Computed values

r²SCAN gives an O atom (neighbours Ga at 1.81 Å (which has 4 O), Zn at 1.97 Å (5 O), In at 2.10 Å (5 O); 3.6 Å from the defect) at interstitial H (charge -1; as H on metal; nearest metals Ga at 1.6 Å, Zn at 1.7 Å, In at 2.9 Å, Zn at 3.0 Å and Zn at 3.5 Å) in a-InGaZnO4 (remark: such values missed their lab check; a learned potential made the glass; usually not the lowest form at this charge; includes a lasting rearrangement of the glass) a NQCC C_Q for ¹⁷O of -3.54 MHz and a ηQ of 0.85.
B2GP-PLYP-D3(BJ)//ωB97X-D3(BJ) gives the gas-phase dissociative ionization e⁻ + AlMe2(NSi2H6) → AlMe(NSi2H6) + CH3⁺ + 2 e⁻ (remark: not checked against measurements) a thermochemical threshold at 0 K of 13.27 eV.
BEEF-vdW on rescaled rev-vdW-DF2 geometries predicts that F at a subsurface interstitial site of Si-terminated NiSi2(111) (2.0 F atoms/nm², most stable site up to 2.58 Å deep) (remark: the same calculation in rev-vdW-DF2 missed its lab check on pure metals) has an absorption energy of fluorine with respect to gaseous HF minus half a molecule of H2 (negative values are exothermic) of 2.15 eV and an energy relative to adsorbed F of 3.67 eV.
HSE06 gives the O2 interstitial in amorphous In-Zn oxide with a cation ratio of In:Zn = 1:1 (at a site beside a void where it rests at charge 0 as a triplet O2 molecule, with O bonded to no metal, and O bonded to no metal, Fermi level at the conduction band minimum, against O2 gas) (remark: a learned potential made the glass; not checked against measurements, and a related check on crystals missed; without dispersion; one site in one model) an E_form, charge state 0 of 0.99 eV, an E_form, charge state -1 of 1.05 eV and an E_form, charge state -2 of 0.87 eV.
rev-vdW-DF2 gives the reaction RuO(PhEt)* → RuO* + PhEt* on Ru(10-15) (PhEt: ethylbenzene) (remark: this method puts whole depositions too far uphill) a surface reaction energy ΔE, each adsorbate in its own cell of -0.36 eV.
r2SCAN on r2SCAN+rVV10 geometries gives the reaction Si-O + HF → Si-F + H-O of one molecule with one Si-O bond in fluorosilicate glass (SiOF) with 7% F (modelled as Si36F8O68) (at one 1.63 Å bond picked for a low product, with the attacked Si bonded to 4 O, and the leaving O to 2 Si at an angle of 123° to the bond) (remark: barely checked against measurements; the glass is a bond-switching model; probably about 0.2 eV too low, to judge by coupled cluster on molecules) a ΔE‡ (relative to the separated gas molecule and glass) of 0.87 eV and an Ea (from the molecule's lowest state next to the bond) of 1.16 eV.
LAK on r2SCAN geometries gives an O atom (bonded to 2 In, 1 Ga and 1 Zn; to 1 In, 1 Ga and 1 Zn without the defect; 3.44 Å from the defect) at an O vacancy holding one H (charge -1; as H on metal; the missing O was bonded to 2 In, 1 Ga and 1 Zn; nearest metals Ga at 1.8 Å, In at 1.9 Å, Zn at 2.6 Å, In at 3.0 Å and Ga at 3.6 Å) in amorphous InGaZnO_x (In/Ga/Zn molar ratio 1/3/2) (remark: such values missed their lab check; a learned potential made the glass; it may ionize in a larger cell; metals trap two of the electrons, and in HSE06 such forms are almost never as stable as charge +1) a NQCC C_Q for ¹⁷O of 2.87 MHz.
RPBE on r2SCAN geometries gives W replacing Ti in TiAl3 (titanium trialuminide) (I4/mmm, #139) (remark: not checked against measurements) a W impurity formation energy, referenced to bulk W and bulk Ti of 0.73 eV.
RPBE on rescaled r2SCAN geometries predicts that a free-standing 1.05 nm thick (110) film of RhAl (Pm-3m) (5 atomic layers, with 8 N atoms/nm² adsorbed in an ordered layer on the top face) (remark: not checked against measurements) has an E_ads per N atom (vs. ½ N2, negative = exothermic, ZPE excluded) of 0.93 eV.
PBEsol on HSE06 geometries predicts that Tc replacing Si in alpha-quartz silica (charge +2, spin 1/2, about C2 symmetry, nucleus: Si with 4 O at 1.58 to 1.73 Å, 3.26 Å from the atom with the most spin, mean of 2 alike) has a ∫(ρ↑ − ρ↓) dV over the atom's Voronoi cell of 0.005 electrons.
scalar-relativistic r2SCAN predicts that the isolated neutral F–Os diatomic system (lowest electronic state found) has a relative energy E_rel of the second-lowest vs. the lowest electronic configuration found at 0.3 Å of 0.46 eV, a relative energy E_rel of the second-lowest vs. the lowest electronic configuration found at 0.6 Å of 0.24 eV, a relative energy E_rel of the second-lowest vs. the lowest electronic configuration found at 0.7 Å of 0.88 eV, a relative energy E_rel of the second-lowest vs. the lowest electronic configuration found at 1.3 Å of 0.19 eV, a relative energy E_rel of the second-lowest vs. the lowest electronic configuration found at 1.4 Å of 0.56 eV and a relative energy E_rel of the second-lowest vs. the lowest electronic configuration found at 1.5 Å of 0.71 eV.
HSE06 predicts that N replacing O in wurtzite zinc oxide (P6_3mc, #186) (in its lowest form at each charge) (remark: not checked against measurements) has a relaxation volume ΔV_rel of the -1 charge state, Fermi energy at the valence band edge of 0.8 Å^3, a V_rel (q = -1, EF = CBM) of -1.8 Å^3, a linear strain dependence of the formation energy under in-plane biaxial tension on (001), defect charge -1, Fermi level pinned at the valence band edge of 5 meV/% and a slope of defect formation energy vs. tensile strain, uniaxial stress along [100], charge -1, Fermi level at the valence band edge of 1 meV/%.
r2SCAN+rVV10 predicts that HF adsorbed on bare amorphous HfO2 (coverage 0.84 per nm², intact) (remark: one small patch, and a learned potential made the glass; at best metastable, as a reacted form is lower in r2SCAN+rVV10) has a net Bader charge of the adsorbate of -0.08 e and a vacuum energy level shift on adsorption of 0.05 eV.
binary-encounter-Bethe (BEB) theory on Hartree-Fock orbitals with an ωB97M-V threshold gives gaseous B(CH2tBu)Cl2 (name: dichloro(neopentyl)borane) (remark: not checked against measurements) an electron-impact TICS at 12 eV of 0.142 Å², an electron-impact TICS at 15 eV of 1.67 Å², an electron-impact TICS at 20 eV of 6.26 Å², an electron-impact TICS at 30 eV of 13.2 Å², an electron-impact TICS at 50 eV of 19.1 Å² and an electron-impact TICS at 70 eV of 20.4 Å².
ωB97M-V//ωB97X-D3(BJ) predicts that gaseous WCl(OH) (name: chloro(hydroxo)tungsten) (remark: the singlet is spin-contaminated, so the true gap is probably about twice this; a ground state's spin is unsure) has an E(singlet) − E(triplet) of 0.35 eV.
harmonic transition-state theory on RPBE//rev-vdW-DF2 predicts that the reaction Ni(acac)2* → Ni(acac)* + acac* on Al/Ni-terminated NiAl(110) precovered with 12.2 Al per nm² (1.64 nm² cell, acac: acetylacetonate) (remark: the barrier may be far too high, as the path may not begin at the reactant's lowest pose; the saddle has no imaginary mode on a rigid slab; the saddle is mainly another motion than the bond's breaking; may be too fast, as any rise to the separated fragments isn't counted) has a log₁₀ of the surface reaction probability per collision from the gas phase at 300 °C of -8.0.
B3LYP-D4/C-PCM predicts that the first transition state of the Si-N bond-breaking wet-etch reaction between aqueous H3PO4 and Si(OH)3-NH2 (SiN_x cluster model) (4 further explicit waters, etchant at 1 mol/L, associative path; at this point: Si-O forms) has a Si-N bond distance (bond to the leaving group) of 1.839 Å, an absolute value of the imaginary frequency of 49 cm⁻¹, a Si···O distance for the bond being formed of 2.801 Å and an angle between the incoming and leaving groups at the reaction center of 167 degrees.
HSE06 gives a Hf vacancy in ordered Hf0.5Zr0.5O2 (Pc, #7) (polar orthorhombic phase, Hf and Zr in alternate (001) planes, charge -3, spin 1/2, about C1 symmetry, nucleus: O with 1 Hf at 2.11 Å, 1 Zr at 2.14 Å and 1 O at 2.20 Å, with the most spin) (remark: this charge is never the stable one) a ¹⁷O A-tensor eigenvalue of smallest magnitude of 76.4 MHz, a principal component of A(¹⁷O) with the second-largest magnitude of 78.4 MHz, a ¹⁷O HFC principal value Aii (greatest in magnitude) of -292 MHz and a core-polarisation term of the isotropic ¹⁷O HFCC of 106 MHz.
r²SCAN predicts that N_O in amorphous In-Ga-Zn-O (In:Ga:Zn = 1:2:1) (charge 0, with N bonded to Ga at 1.91 Å, Ga at 1.93 Å, In at 2.20 Å) (remark: a learned potential made the glass) has a Bader charge q_Bader of that N of -1.17 e.
PBEsol ΔSCF on r2SCAN+rVV10 geometries gives a surface N atom (bonded to H and Si, and to Ta of the adsorbate; donating an H bond to N; 0.1 Å above the adsorbate-free surface's top heavy atom) beside the adsorbed product of the step N-H* + Ta(NMe2)5 → N-Ta(NMe2)4* + HNMe2 on β-Si3N4(0001) termination carrying 6.0 NH2 + 6.0 NH per nm² (coverage 0.67 per nm²) (remark: its lab check passed, but had no case like this; the product may have lower forms) a BE(N 1s) relative to E_vac of the surface prior to adsorption (single-line experimental calibration) of 401.13 eV and a N 1s relative binding energy (substrate line set to zero) of 0.58 eV.
vdW-DF2 predicts that HfCp(NMe2)3 adsorbed on Co(0001), with a full layer of H in fcc hollows (coverage 1.19 per nm², intact) (remark: not checked against measurements) has an Ead (negative values indicate attraction to the surface) of -0.82 eV.
B2GP-PLYP-D3(BJ)//ωB97X-D3(BJ) predicts that the BBr⁺ + Br + 2e⁻ channel in electron ionization of gaseous BBr2 (remark: not checked against measurements) has a thermochemical threshold at 0 K of 12.34 eV.
LC-ωPBE-D3(BJ)/SMD//B3LYP-D4 predicts that the aqueous reaction Si(OSiH3)2(OH)-NHSiH3 + H3O⁺ (acid hydrolysis of the Si-N bond, silicon oxynitride cluster model) (3 further explicit waters, etchant at 1 mol/L, associative path) (remark: this method missed its lab check; ωB97M-V's Si-N barriers are far below those from measured etch rates) has an overall free-energy barrier ΔG‡ (25 °C, largest climb from the reactants or any earlier minimum) of 52.3 kJ mol⁻¹ and a base-10 logarithm of the per-bond Eyring rate in s⁻¹ at 25 °C and an etchant concentration of 1 mol L⁻¹ of 3.6.
CCSD(T) with measured sublimation enthalpies and rev-vdW-DF2's formation energy of the solid predicts that the reaction MoH2Cp2(g) + 2 SiH2I2(g) → MoSi2(s) + CpH(g) + 5/2 C2H2(g) + 5/2 H2(g) + 4 I(g) has a ΔrH(298 K) of 9.55 eV.
PBE0-D3(BJ)//ωB97X-D3(BJ) gives the gas-phase formation of Ta(CH3O)I4 and HI from TaI5 and CH3OH by protonolysis (remark: the same calculation in ωB97M-V missed its lab check on activation energies) an enthalpy of the singlet transition state relative to the separated reactants at 298 K of -6.1 kJ mol⁻¹.
HSE06 gives B replacing C next to B replacing C in 4H-silicon carbide (in its lowest form at each charge) (remark: not checked against measurements) a formation energy change ΔE_form of the defect in charge state 0 for a -1.5% hydrostatic change in cell volume of 185 meV, a formation energy change ΔE_form of the defect in charge state 0 for a +1.5% hydrostatic change in cell volume of -186 meV, a change in defect formation energy at -2% biaxial strain in the (001) plane for charge state 0 of 176 meV, a change in defect formation energy at +2% biaxial strain in the (001) plane for charge state 0 of -254 meV, a change in defect formation energy at -1% strain under uniaxial stress along [100] for charge state 0, most favorable orientation of -145 meV and a change in defect formation energy at +1% strain under uniaxial stress along [100] for charge state 0, most favorable orientation of -133 meV.
optB88-vdW//r2SCAN+rVV10 gives the reaction O-H* + Ru(EtCp)2 → O-Ru(EtCp)* + EtCpH (Ru(EtCp)2 = bis(ethylcyclopentadienyl)ruthenium) at a full inhibitor layer of aniline (bound by aniline + OH* → C6H6N* + H2O; 2.7 per nm²), less one molecule per cell, on amorphous TiO2 film surface with an areal OH density of 4.1/nm² (1.46 nm² cell) (remark: not checked against measurements; one patch of a glass that a learned potential made; the separated products may be too high) a ΔE, separated reactants → separated products of 0.36 eV.
CCSD(T)//ωB97X-D3(BJ) predicts that the gas-phase dissociative electron attachment e⁻ + NEt3 → CH3CH2N(CH2)CH2CH3 + CH3⁻ (parent molecule: triethylamine) (remark: not checked against measurements) has a thermochemical threshold at 0 K of 3.32 eV.
r2SCAN with semicore states predicts that a Ga atom (bonded to 4 O at 1.81 to 1.87 Å) in amorphous InGaZnO_x (In/Ga/Zn molar ratio 1/3/6) (defect-free, quenched sample 4) (remark: such values missed their lab check; a learned potential made the glass) has a ⁷¹Ga C_Q of 7.0 MHz.
HSE06 predicts that Gd on Zn's site in Zn2SnO4 (P4122) (on the 4c site with 4 O neighbours at a mean 1.99 Å, with the pure elements as reservoirs) (remark: the guest's 4f shell is frozen; not checked against measurements) has a defect formation energy at mid-gap of -5.09 eV, a lowest-formation-energy charge state at midgap of 1 e and a defect formation energy at the valence band maximum (q = +1) of -6.76 eV.
r2SCAN-D4//ωB97M-V gives the gas-phase reaction BiH2Cl → BiH + HCl (remark: not checked against measurements; the products need a change of spin) a ΔH‡ (298 K), one step of 135.4 kJ mol⁻¹.
ωB97M-V//ωB97X-D3(BJ) predicts that the gas-phase dissociation SnMe3(vinyl)⁺ → SnMe2(vinyl) + CH3⁺ (remark: not checked against measurements) has an energy change on dissociation at 0 K of 4.13 eV.